First-principles data

compound  space group  theory  result
orthorhombic Ba<sub>3</sub>Pd<sub>2</sub>Sn<sub>2</sub>  Pbcm, no. 57  DFT-r2SCAN  electric field gradient V<sub>zz</sub> at Pd 13.9 ×10²¹ V/m²; (V<sub>xx</sub> − V<sub>yy</sub>)/V<sub>zz</sub> at the Pd site 0.41; magnitude of e²qQ/h at the Pd site 221 MHz; highest Pd NQR frequency 64.4 MHz
orthorhombic CoGe<sub>2</sub>La  Cmcm, no. 63  DFT-r2SCAN  electric field gradient V<sub>zz</sub> at La 3.24 ×10²¹ V/m²; (V<sub>xx</sub> − V<sub>yy</sub>)/V<sub>zz</sub> at the La site 0.98; magnitude of e²qQ/h at the La site 16.1 MHz; highest La NQR frequency 3.10 MHz; electric field gradient V<sub>zz</sub> at Co -2.22 ×10²¹ V/m²; (V<sub>xx</sub> − V<sub>yy</sub>)/V<sub>zz</sub> at the Co site 0.46
hexagonal Ge<sub>2</sub>In<sub>3</sub>RhSc<sub>3</sub>  P-62m, no. 189  DFT-r2SCAN  magnitude of e²qQ/h at the Ge site 33.9 MHz; highest Ge NQR frequency 5.64 MHz
Cd2P2O7  P-1  DFT-r2SCAN  density-of-states mass of conduction electrons 0.44 mₑ; effective conduction band density of states (300 K) 7.2e+18 cm⁻³; splitting between the lowest and second-lowest conduction bands 2.17 eV; m<sub>h</sub>* 3.1 mₑ; m<sub>dh</sub>* 4.0 mₑ; valence-band effective DOS at 300 K 2e+20 cm⁻³